compound & symmetry & case & method & remark & result \\
\hline
gaseous PFCl & - & name: chlorofluorophosphorus & G0W0@ωB97X-D3(BJ)//ωB97X-D3(BJ) & not checked against measurements & negative of the energy of occupied level 7 relative to vacuum, counted from the highest, degenerate levels grouped 16.4 eV; negative of the energy of occupied level 8 relative to vacuum, counted from the highest, degenerate levels grouped 16.5 eV; negative of the energy of occupied level 9 relative to vacuum, counted from the highest, degenerate levels grouped 16.9 eV; negative of the energy of occupied level 10 relative to vacuum, counted from the highest, degenerate levels grouped 17.1 eV; negative of the energy of occupied level 11 relative to vacuum, counted from the highest, degenerate levels grouped 17.2 eV; negative of the energy of occupied level 12 relative to vacuum, counted from the highest, degenerate levels grouped 20.4 eV \\
Ge(100)-(2×1), with one H on each dimer atom, after adsorbing 18.8 O per nm² & - & reaction H2O(g) → O(surface) + H2(g), 1.28 nm² cell & RPA@PBEsol//r2SCAN+rVV10 & r2SCAN+rVV10 missed its lab check on metals; a rebuilt layer, which a real surface needn't reach & average reaction energy from zero to this coverage -0.20 eV \\
amorphous In-Ga mixed oxide with a molar In-to-Ga ratio of 3:1 & - & O atom (bonded to 4 In at 2.17 to 2.31 Å), defect-free, quenched sample 6 & r2SCAN with semicore states & such values missed their lab check; a learned potential made the glass & ¹⁷O quadrupolar coupling constant C_Q -1.73 MHz \\
non-crystalline In–Ga–Zn oxide with [In]:[Ga]:[Zn] = 1:2:1 & - & O atom (bonded to 2 In and 1 Zn; 2.94 Å from the defect) at an O vacancy holding two H (charge 0; as two H on metals; the missing O was bonded to 2 In, 1 Ga and 1 Zn; nearest metals Zn at 2.1 Å, In at 2.2 Å, Ga at 2.3 Å, In at 2.4 Å and In at 3.3 Å) & r²SCAN & not checked against measurements; a learned potential made the glass; with the core hole its sign may differ & O 1s BE shift (initial state only) vs. mean O BE of the defect-free film -0.59 eV; initial-state O 1s core-level shift (CLS) from the same atom's binding energy in the pristine structure 0.06 eV \\
non-crystalline In–Ga–Zn oxide with [In]:[Ga]:[Zn] = 3:2:1 & - & O atom (bonded to 3 In and 1 Zn at 2.09 to 2.32 Å), defect-free, quenched sample 4 & r2SCAN with semicore states & such values missed their lab check; a learned potential made the glass; the sign means little, as η is near 1 & ¹⁷O quadrupolar coupling constant C_Q 3.08 MHz \\
HF-induced splitting of SiH(GeH$_3$)(OH)-GeH$_3$ (SiGe model cluster) at its Si–Ge bond with H$_3$O⁺ as co-reactant under aqueous conditions & - & 3 further explicit waters, etchant at 1 mol/L, its parts already together, associative path & ωB97M-V/C-PCM//B3LYP-D4 & this method missed its lab check & ΔG(separated reactants → reactant complex) at 25 °C 31.9 kJ/mol; G$_{rel}$ of the 1st TS (Si–F formation with 2-fold H transfer, 25 °C, separated reactants as reference) 40.5 kJ/mol; free energy ΔG of the reaction intermediate referenced to infinitely separated reactants (adduct, 25 °C) 20.8 kJ/mol; ΔG$_{TS2}$ (Si-Ge breaking + 2 H transfers, T = 25 °C, relative to the free reactants) 117.0 kJ/mol; free energy of the product complex with respect to the isolated reactants at 25 °C -80.9 kJ/mol \\
zinc-blende GaSb & F-43m & Nb on Ga's site & DD-RSH-CAM & - & shortest Nb–Sb bond length, q = 0 2.71 Å; Nb displacement from the ideal lattice site, charge state 0 0.14 Å; shortest Nb–Ga bond length, q = -1 2.83 Å; Nb displacement from the ideal lattice site, charge state -1 2.48 Å \\
HfO2 & - & recoiling O atom, monoclinic baddeleyite structure, axes a < b < c, β = 99°, bonded to 4 Hf, 192-atom cell at 0 K, kicked along [-0.2 -0.29 -1], 33° from pointing at a bonded neighbour, on a line that passes 0.9 Å from the O atom 2.5 Å ahead, one trajectory after a recoil of 42.8 eV & RPBE on r2SCAN geometries & not checked against measurements & excess potential energy ΔE$_{pot}$ over the pristine lattice at the trajectory's highest-energy snapshot 29.10 eV \\
cyclo[CH$_2$CH$_2$CH$_2$CHCH](ads) on Ir(100) & - & - & detailed balance with unit sticking on RPBE//rev-vdW-DF2 & the same calculation in rev-vdW-DF2 missed its lab check on binding energies & log10 of the thermal desorption rate constant k$_{des}$ in s⁻¹ at 200 °C 12.2; log10 of the thermal desorption rate constant k$_{des}$ in s⁻¹ at 300 °C 13.2; log10 of the thermal desorption rate constant k$_{des}$ in s⁻¹ at 400 °C 13.8 \\
reaction W(CO)6(g) + 2 (CH3)2NNH2(g) → W(s) + 3 CH3NCH2(g) + 3 CO2(g) + HCN(g) & - & - & r2SCAN+rVV10//rev-vdW-DF2 & this method missed its lab check, putting depositions too far uphill & E$_{elec}$(products) − E$_{elec}$(reactants) 0.19 eV; Gibbs reaction energy at 200 °C, all gases at 1 bar each -2.74 eV; Gibbs reaction energy at 300 °C, all gases at 1 bar each -3.28 eV; Gibbs reaction energy at 400 °C, all gases at 1 bar each -3.83 eV \\
CdMg$_3$Te$_4$ & P$\bar{4}$3m, No. 215 & platinum dopant on a cadmium site (Pt$_\text{Cd}$), an ordered alloy & G₀W₀@r2SCAN + r2SCAN+rVV10 relaxation energies & spin-orbit coupling matters here, and is left out; less sure for a partly filled d or f shell; the host's gap may be too narrow; not converged with the cell's size; not checked against measurements & trap level E$_t$ − E$_v$ (-/2-) 2.69 eV \\
non-crystalline In–Ga–Zn oxide with [In]:[Ga]:[Zn] = 1:4:1 & - & Ga atom (bonded to 4 O; 3.77 Å from the defect) at an O vacancy (charge 0; the missing O was bonded to 1 In, 2 Ga and 1 Zn; nearest metals Ga at 1.5 Å, Zn at 1.7 Å, Ga at 2.3 Å, In at 2.3 Å and Ga at 3.5 Å) & HSE06 on r2SCAN geometries & such values missed their lab check; a learned potential made the glass & ⁷¹Ga QCC (C_Q) -16.2 MHz \\
gaseous Y(allyl)3 & - & name: tris(allyl)yttrium & G0W0@ωB97X-D3(BJ)//ωB97X-D3(BJ) & not checked against measurements & negative of the energy of occupied level 7 relative to vacuum, counted from the highest, degenerate levels grouped 14.6 eV; negative of the energy of occupied level 8 relative to vacuum, counted from the highest, degenerate levels grouped 16.0 eV; negative of the energy of occupied level 9 relative to vacuum, counted from the highest, degenerate levels grouped 18.4 eV; negative of the energy of occupied level 10 relative to vacuum, counted from the highest, degenerate levels grouped 21.3 eV; negative of the energy of occupied level 11 relative to vacuum, counted from the highest, degenerate levels grouped 24.8 eV; negative of the energy of occupied level 12 relative to vacuum, counted from the highest, degenerate levels grouped 31.3 eV \\
amorphous In-Ga-Zn oxide (In:Ga:Zn = 1:1:4) & - & O atom (neighbours Ga at 1.81 Å (which has 4 O), Zn at 1.95 Å (4 O), Zn at 1.95 Å (4 O)), defect-free, quenched sample 5 & LAK ΔSCF on r2SCAN geometries & not checked against measurements; a learned potential made the glass & O 1s BE shift vs. mean O BE of the defect-free film -0.35 eV \\
a shorted capacitor of polar (Pca21) ZrO2 (001) between Mo(110) electrodes & - & 8 cation planes thick, bcc Mo strained to fit the film, abrupt single-domain model, polarization counted from cubic fluorite, with 1 O added for each outermost cation at its top interface, polarized away from the top interface & LDA on r2SCAN+rVV10 geometries & the same calculation in HSE06 missed its lab check & n-type SBH (polarization away from the interface) 1.35 eV; n-type SBH (polarization into the interface) 1.11 eV; hole Schottky barrier height with polarization pointing away from the interface 2.45 eV; hole injection barrier at the electrode to which the polarization points 2.69 eV \\
CHOH* dissociation to HCO* + H* on the (110) face of Al-terminated D0₂₃ (ZrAl3-type) ZrAl$_3$ & - & - & harmonic transition-state theory on rev-vdW-DF2 & this method missed its lab check on barriers & log10 of the forward rate constant in s⁻¹ at 200 °C 7.3; log10 of the forward rate constant in s⁻¹ at 300 °C 8.1; log10 of the forward rate constant in s⁻¹ at 400 °C 8.7; log10 of the reverse rate constant in s⁻¹ at 300 °C, per site at unit coverages 1.5 \\
the reaction PtO(cod)* → Pt(cod)* + O* on Pt(111) & - & cod: 1,5-cyclooctadiene & harmonic transition-state theory on RPBE//rev-vdW-DF2 & - & log10 of the forward rate constant in s⁻¹ at 200 °C 10.2; log10 of the forward rate constant in s⁻¹ at 300 °C 10.6; log10 of the forward rate constant in s⁻¹ at 400 °C 10.9; log10 of the reverse rate constant in s⁻¹ at 300 °C, per site at unit coverages 6.5 \\
excess chlorine atom in a-Ta$_{50}$N$_{32}$O$_{18}$ & - & mean over cells & r²SCAN & not checked against measurements; a cell of the glass isn't fully settled; the settled glass's own saddles weren't calculated, which makes the barrier unsure; an unconverged hop may be higher; leaves out a cell with no converged saddle; a learned potential made the glass & ΔZPE of the permeation activation energy, from gas-phase Cl$_2$ 0.03 eV \\
alpha-Al2O3 & R-3c & C on Al's site next to Mg on Al's site, charge +2, spin 1, about C1 symmetry, nucleus: Al with 6 O at 1.79 to 2.01 Å, 3.3 Å from the atom with the most spin & PBEsol on HSE06 geometries & - & quadrupole coupling constant C$_Q$(²⁷Al) -4.20 MHz; ∫(ρ↑ − ρ↓) dV over the atom's Voronoi cell -0.005 electrons \\
first transition state in the aqueous cleavage of the Si-Si bond of SiF2-Si on an edge of a ten-atom cage cut from silicon and capped with H, as on a (100) face (a cluster model of silicon) by HF2⁻ with NH4⁺ & - & 3 further explicit waters, etchant at 1 mol/L, its parts already together, associative path; at this point: Si-F forms & B3LYP-D4/C-PCM & - & d(Si–Si) for the bond to the leaving group 2.343 Å; imaginary frequency magnitude 106 cm⁻¹; forming Si–F bond distance 2.364 Å; angle between the incoming and leaving groups at the reaction center 84 degrees \\
the aqueous cleavage of the Al-O bond of Al(OH)2(H2O)-OSi(OH)3 (a cluster model of a silicate of Al) by H3PO4 & - & 3 further explicit waters, etchant at 1 mol/L, an alternative to the lowest path found, a path on which the metal first binds the new group & ωB97M-V/C-PCM//B3LYP-D4 & this method missed its lab check; the metal has fewer neighbors than in many solids, so may react far more easily than its film; the metal may hold too few waters; ωB97M-V's barriers on metals are below measured ones; forms with a further bridge, which can be much lower, were left out & ΔG‡(25 °C, largest rise from reactants or any earlier minimum) 45.5 kJ/mol \\
gas-phase ligand-exchange reaction MoHCl$_3$ + SiH$_4$ → MoH$_2$Cl$_2$ + SiH$_3$Cl & - & - & ωB97X-D3(BJ) & - & new Mo–H bond length in the first product 1.67 Å; Mayer bond order (MBO) of the newly formed Mo–H bond in the first product 0.98; q$_{Hirshfeld}$(Mo) in product 1 0.56 e; r(Si–Cl) for the bond formed in the second product 2.05 Å; Si-Cl Mayer BO (bond formed, product 2) 1.13; partial atomic charge of silicon in the second product (Hirshfeld method) 0.34 e \\
amorphous Ga-Zn mixed oxide with a molar Ga-to-Zn ratio of 2:1 & - & O atom (neighbours Ga at 1.85 Å (which has 4 O), Ga at 1.87 Å (3 O), Zn at 2.17 Å (6 O); 2.92 Å from the defect) at an O vacancy (charge 0; the missing O was bonded to 2 Ga and 1 Zn; nearest metals Ga at 1.5 Å, Ga at 1.7 Å, Zn at 2.2 Å, Ga at 3.2 Å and Ga at 3.3 Å), 1 eV broadening, energy scale calibrated to ZnO's measured peak & LAK with a full core hole on r2SCAN geometries & such values missed their lab check; a learned potential made the glass & leading-edge position of the O K-edge XAS at σ$_{abs}$ = 0.25 Mb 531.53 eV; center of gravity of the O K-edge absorption from 528 to 548 eV 538.80 eV; O K-edge XAS peak position (1st of 2 peaks) 536.1 eV; O K-edge XAS peak position (peak 2 of 2) 542.0 eV \\
SiH$_2$CH$_3$* on Si-terminated Mo$_3$Si(110) precovered by CO* at 3.0 nm⁻² & - & 1.35 nm² cell & rev-vdW-DF2 & this method missed its lab check on clean surfaces & ΔE$_{form}$ with CH$_4$, SiH$_4$ and H$_2$ gases as the energy reference -1.13 eV; ΔE$_{ads}$ relative to the clean surface (positive = weaker adsorption) -0.06 eV \\